DFT results

DFT (r2SCAN) gives Sr2DyRuO6 (space group P21/c) a volume of 13.7 Å³ per atom.

DFT (r2SCAN) predicts that Zr$_5$Al$_3$ (2 1 0) (space group I4/mcm) has a vacuum work function of 3.99 eV. In the lab, Zr5Al3 (phase not stated) shows a work function of 3 eV (1550 K, approximate).